Computed values

formula & symmetry & system & method & remark & result \\
\hline
Pb$_{2}$SSe & No. 166 & - & PBEsol & - & lowest optical phonon at the zone centre (negative if imaginary) 54.62 cm⁻¹ \\
SnPt2S3Se3 & P3m1 & +1.5% uniaxial strain along [11-20] & PET-OMat-S+D3(BJ) (machine-learned potential) & doubtful: it relaxed to a cell whose proportions differ from the given one's by over 8% & energy relative to the unstrained cell 1.755 meV/atom; uniaxial stress, positive in tension 1.853 GPa \\
HfGeSi$_{2}$O$_{8}$ & No. 12 & - & PBEsol & - & hole mass (harmonic mean over directions) 1.465 m_e \\
gallium aluminum arsenide (GaAlAs$_{2}$) & No. 156 & +1.2% isotropic strain within the (0001) plane & r2SCAN & - & lattice constant a 4.048 Å; lattice constant c 13.11 Å; density 4.400 g/cm³; mean distance to the nearest neighbour 2.468 Å; shortest distance from As to its first shell of neighbours 2.464 Å; longest distance from As to its first shell of neighbours 2.477 Å \\
berthierite (FeSb$_{2}$S$_{4}$) & - & +1.2% isotropic strain within the (001) plane & r2SCAN & - & theoretical band gap 0.61 eV \\
cadmium mercury zinc sulfide (Cd$_{2}$HgZn$_{3}$S$_{6}$) & No. 156 & - & PBEsol & - & volume 22.0 Å³ per atom \\
lead bismuth vanadium oxide (Pb$_{2}$BiVO$_{6}$) & No. 123 & - & PBE & not the ground state & net magnetic moment 0.08 μB per atom \\
niobium tin sulfide (NbSnS$_{4}$) & No. 187 & - & rev-vdW-DF2 & - & lowest optical phonon at the zone centre (negative if imaginary) -29.33 cm⁻¹ \\